Simulation summary

Crystal	Space group	Case	Method	Remark	Result
quartz (silicon(IV) oxide)	P3221, no. 154	N dopant on an O site next to H at an interstitial site, charge +1, spin 1/2, about C1 symmetry, nucleus: O with 2 Si at 1.59 to 1.63 Å, 2.64 Å from the atom with the most spin	hybrid DFT (HSE06)	-	isotropic ¹⁷O hyperfine coupling a -9.25 MHz; axial ¹⁷O hyperfine coupling b (A∥ = a + 2b) -6.39 MHz; quadrupole coupling eQVzz/h of ¹⁷O -5.04 MHz; field-gradient asymmetry η 0.17; net spin on the atom (in its Voronoi cell) 0.034 electrons; net s spin on the atom (in its PAW sphere) 0.001 electrons
monoclinic hafnium(IV) oxide	-	C dopant on an O site next to a Si dopant on a Hf site, charge +1, spin 1/2, on the O site with 4 Hf at a mean 2.20 Å, about C1 symmetry, nucleus: O with 1 C at 1.44 Å and 3 Hf at 2.12 to 2.37 Å, 1.44 Å from the atom with the most spin	PBEsol on HSE06 geometries	this charge is never the stable one	isotropic ¹⁷O hyperfine coupling a -6.19 MHz; axial ¹⁷O hyperfine coupling b (A∥ = a + 2b) -19.6 MHz; quadrupole coupling eQVzz/h of ¹⁷O -6.82 MHz; net spin on the atom (in its Voronoi cell) 0.116 electrons